Within DFT-HSE06, PtLiRbF6 (space group P-31c) (remark: doubtful: it includes the strain energy of another functional's geometry) is found to have an energy relative to the ordered P312 structure of 0.008 meV per atom.